Calculated properties

| Formula | Case | Method | Remark | Result |
|---|---|---|---|---|
| a-Al₂O₃ surface, OH coverage 7.2 nm⁻² | etch step *Al + *OH + HBr(g) → *Al-Br + H2O(g) (HBr turning OH into H2O), 1.11 nm^2 surface supercell | rev-vdW-DF2//r²SCAN+rVV10 | not checked against measurements; a better way to the gas may need less; one patch of a glass that a learned potential made; other bonds change too; the surface is metastable, as it has a lower form | ΔE_des of the gaseous product 0.47 eV |
| α-cristobalite SiO₂(101) surface with a single-silanol density of 4.9 nm⁻² | reaction O-H* + SiMe3(NC4H8) → O-SiMe3* + pyrrolidine (first ligand exchange), periodic surface cell, 1.63 nm² | r²SCAN+rVV10 | not checked against measurements; includes a rearrangement after desorption; the by-product is still bonded | energy of desorption of the gaseous product -0.25 eV |
| (0001) surface of ruthenium carrying 1.0 Cl per nm² on the terrace | etch step *Ru + *Cl → RuCl(g) (the Ru is an adatom, and takes Cl from the terrace), 1.01 nm^2 surface supercell | r²SCAN+rVV10 | not checked against measurements; a structure isn't fully relaxed; the open-shell product is less sure | ΔE_des of the gaseous product 5.25 eV |
| Si(111), with one H on each top Si atom | etch step (*Si)SiCl3 + HCl(g) → *SiH + SiCl4(g) (HCl breaking the last Si-Si back bond; once the site has reacted with 2 HCl), 1.15 nm² cell | rev-vdW-DF2//r²SCAN+rVV10 | not checked against measurements; a better way to the gas may need less; other bonds change too; the product probably lies well above its usual form | ΔE_des of the gaseous product 0.34 eV |
| β-Si₃N₄(0001) surface with 6.0 NH₂/nm² and 6.0 NH/nm² | reaction N-H* + ZrCp(NMe2)3 → N-Zr(C5H5)(NMe2)2* + HNMe2 (first ligand exchange), periodic surface cell, 1.50 nm² | RPBE//r²SCAN+rVV10 | not checked against measurements; includes a rearrangement after desorption | energy of desorption of the gaseous product -1.69 eV |
| hydroxylated monoclinic HfO2(-111), with 2.3 terminal OH, 2.3 bridging OH and 2.3 H2O per nm² | reaction O-H* + SiMe3(NMe2) → O-SiMe3* + HNMe2 (first ligand exchange), slab area 1.31 nm² per cell | RPBE//r²SCAN+rVV10 | not checked against measurements; includes a rearrangement after desorption; the by-product is still bonded | volatile by-product desorption energy -1.49 eV |
| AlN(10-10) fully covered by NH₂ on the top Al sites and H on the top N sites, one per site | reaction N-H* + AlMe3 → N-AlMe2* + CH4 (first ligand exchange), periodic surface cell, 0.93 nm² | RPBE//r²SCAN+rVV10 | not checked against measurements; includes a rearrangement after desorption; other bonds change too | energy of desorption of the gaseous product -0.37 eV |
| chlorine-covered silicon (001) 2×1 surface | reaction SiH4(g) + Cl* → H* + SiH3Cl(g) (exchange with a surface group; the two bonds swap partners) at a surface Ge atom next to Ge, periodic surface cell, 2.36 nm² | rev-vdW-DF2//r²SCAN+rVV10 | not checked against measurements; includes a rearrangement after desorption; other bonds change too | energy of desorption of the gaseous product -0.14 eV |